Within PET-MAD, by classical dynamics, hexaindium heptasulfide (P2$_{1}$/m) (temperature: 800) is found to have a mean linear thermal expansion coefficient from 300 to 800 K by molecular dynamics with a universal interatomic potential of 16.7 ppm/°C.